* H2S on the bare (110) surface of rutile SnO2, coverage 0.78 per nm², reacted: split into SH (on Sn) and H (on O), 1 S-H bond opened: r2SCAN+rVV10 shortest bond from adsorbate S to surface Sn 2.46 Å, shortest bond from adsorbate H to surface O 0.98 Å, shortest hydrogen bond (O-H···S, from the surface's H to the acceptor) 2.34 Å